[LAK + Boltzmann transport with a constant mean free path] Cu5Ca (P6/mmm), geometry optimized at the r²SCAN level (remark: not checked against measurements): transverse orbital magnetoresistance Δρ/ρ at Bλ = 100 T nm (averaged over three axes) = 3.1 %, transverse orbital magnetoresistance Δρ/ρ at Bλ = 1000 T nm (averaged over three axes) = 56 %, three-axis-averaged longitudinal orbital magnetoresistance at Bλ = 100 T·nm = 1.5 %, three-axis-averaged longitudinal orbital magnetoresistance at Bλ = 1000 T·nm = 23 %
[r²SCAN+rVV10 with HSE06 band edges] zinc-blende InAs (F-43m), Pt_{In} (remark: spin-orbit coupling matters here, and is left out; less sure for a partly filled d or f shell; this method missed its lab check): (+/0) charge transition level above the VBM = 0.30 eV, (+/0) charge transition level below the CBM = 0.13 eV
[r²SCAN-D4//ωB97X-D3(BJ)] Br-loss channel forming HfBr3⁻ in DEA to gaseous HfBr4 (remark: not checked against measurements): thermochemical threshold E_th(0 K) = 3.36 eV
[transition-state theory on HSE06-D3(BJ)//r²SCAN+rVV10 with a ωB97M-V cluster correction] Si0.5Ge0.5(100)-(2×1), with one F on each dimer atom, etch step (*Si)2SiF2 + HF(g) → (*Si)SiF3 + *SiH (HF breaking the Si-Si back bond; once the site has reacted with 1 F2), at the Si that starts bonded to F at 1.59, F at 1.59, Si at 2.33 and Si at 2.34 Å, whose 2.34 Å bond breaks, 1.22 nm² cell (remark: r2SCAN+rVV10 missed its lab check on barriers; one random arrangement of the alloy): log10 of the reaction rate per free site in s⁻¹ from the gas phase at 1 Torr and 25 °C = -18.0, log10 of the reaction rate per free site in s⁻¹ from the gas phase at 1 Torr and 250 °C = -9.3, log10 of the reaction rate per free site in s⁻¹ from the gas phase at 1 Torr and 600 °C = -4.5, log10 of the rate constant in s⁻¹ for reaction from the adsorbed state at 25 °C = -14.8, log10 of the rate constant in s⁻¹ for reaction from the adsorbed state at 250 °C = -3.4, log10 of the rate constant in s⁻¹ for reaction from the adsorbed state at 600 °C = 2.7
[r²SCAN+rVV10] single Co adatom on uncoated TiC(100), no reaction with the surface (remark: this method missed its lab check): adsorption energy relative to the isolated gas-phase atom (positive = exothermic) = 2.96 eV
[DFT (r2SCAN)] h-BN (P63/mmc), Mg on B's site next to interstitial H, at the measured lattice, charge 0, Cs symmetry, local vibrational mode: the only one, mainly a stretch of N-H: fractional contribution of the defect's hydrogen atom to the kinetic energy of the mode = 0.93, mode kinetic energy fraction on N at 1.02 Å from the defect's H = 0.07, polar angle θ of the displacement relative to c (defect H) = 64 degrees
[ωB97X-D3(BJ)] gaseous TaF5(OMe2)⁺, doublet, in loosely held pieces, cation of: (dimethyl ether)pentafluorotantalum: zero-point energy = 2.420 eV
[PBE0-D3(BJ)//ωB97X-D3(BJ)] the gas-phase dissociative electron attachment e⁻ + WCl5(SH) → WCl5⁻ + SH (remark: not checked against measurements): thermochemical threshold E_th(0 K) = -1.86 eV
[DFT (r2SCAN)] Cu (Fm-3m), (111) cleavage through a layer of substitutional Zr on Cu sites, Γ_Zr = 4.52 nm⁻² (1 per 4 primitive 2D cells), cell charge q = 0, cut between atomic planes spaced by 2.06 Å, post-cleavage state with Zr on the geometry-optimized surface: work function Φ (of the face with Zr) = 3.03 eV
[DFT (PBEsol)] RuAl (Pm-3m), step along [011] on the Al-ended (100) surface, unreconstructed, one layer high, from the vicinal (6 -1 1) surface with terraces 12.6 Å wide, third lowest-energy edge termination in PBEsol at midway chemical potentials, whose least coordinated atom is Al with 7 neighbours, with 1 fewer Al atom per period than the crystal and its terraces would have, for the Ru atom with 8 neighbours within 3.09 Å: z − z_bulk (z along the outward normal of the vicinal surface) = -0.11 Å, average bond length change relative to bulk = -2.6 %, occupied d-band center relative to the Fermi level = -1.72 eV
[r²SCAN+rVV10] a 4-atom Co cluster on TiN(111), with a full layer of NH in the places of the next N, lowest form found, unreacted with the surface (remark: this method missed its lab check; an idealized termination): E_b/n relative to isolated adatoms (positive = attractive) = 0.20 eV, energy required to detach a single atom from the cluster onto the bare surface as an isolated adatom = -0.23 eV, average energy per atom needed to remove all atoms of the cluster from the surface to vacuum as free atoms = 3.23 eV
[LAK + Boltzmann transport with a constant mean free path] HgHf2 (I4/mmm), geometry optimized at the r²SCAN level (remark: the same calculation in r2SCAN missed its lab check; the lattice has imaginary phonons at 295 K in one or more functionals; the mean Hall coefficient's sign depends on the scattering that is assumed): low-field ordinary Hall constant at 295 K for a field applied along the a direction (positive if hole-like) = 0.620 ×10⁻¹⁰ m³/C, ordinary weak-field Hall coefficient at 295 K with the field along the c axis (negative for electron-like carriers) = 0.526 ×10⁻¹⁰ m³/C, directionally averaged low-field Hall coefficient R_0 at T = 295 K = 0.589 ×10⁻¹⁰ m³/C
[B2GP-PLYP-D3(BJ)//ωB97X-D3(BJ)] reaction AsF4(g) + e⁻ → AsF3⁺(g) + F⁻(g) + e⁻ (remark: not checked against measurements): thermochemical threshold E_th(0 K) = 10.36 eV
[ωB97M-V//ωB97X-D3(BJ)] gaseous AsF2Br, name: bromodifluoroarsine: energy of the optimised cation relative to the vertically ionised molecule = -0.15 eV
[LAK with a full core hole on r²SCAN geometries] amorphous mixed oxide of indium, gallium and zinc in the atomic proportions 2:1:2, O atom (of a hydroxyl; neighbours Ga at 1.88 Å (which has 4 O), Zn at 2.03 Å (4 O), Zn at 2.14 Å (6 O); H at 1.020 Å; 1.02 Å from the defect) at interstitial H (charge +1; as a hydroxyl; nearest metals Ga at 2.3 Å, Ga at 2.3 Å, Zn at 2.7 Å, In at 2.8 Å and Zn at 3.0 Å), convolved with a 1 eV broadening function, energies calibrated on the observed peak of ZnO (remark: such values missed their lab check; a learned potential made the glass): E_onset (O K-edge, σ = 0.25 Mb) = 534.50 eV, intensity-weighted mean energy of the O K-edge absorption (528–548 eV) = 539.89 eV, O K-edge XAS peak position (1st of 3 peaks) = 536.5 eV, position of the 2nd of 3 oxygen K-edge absorption peaks = 539.9 eV, energy position of peak 3 of 3 in the O K-edge absorption spectrum = 547.1 eV
[rev-vdW-DF2//r²SCAN+rVV10] SiMe3Cl adsorbed on Si(100)-(2×1), with one H on each dimer atom, coverage 0.85 per nm², intact (remark: not checked against measurements): E_ad (negative values indicate attraction to the surface) = -0.31 eV